Sr3MgNb2O9 [P-3m1], -0.5% uniaxial strain along [11-20] | DFT-PBE (remark: doubtful) | hole mass (harmonic mean over directions) 1.278 m_e
Sn2HfZrO6 [P4/mmm, tetragonal], lattice parameters set to Pb2HfZrO6 values | LAK (remark: doubtful) | hole mass (harmonic mean over directions) 0.459 m_e
zinc-blende AlP | DFT-PBEsol | hole mass (harmonic mean over directions) 0.345 m_e
Cd3PbS3Se [P3m1, trigonal] | DFT-PBEsol | hole mass (harmonic mean over directions) 0.409 m_e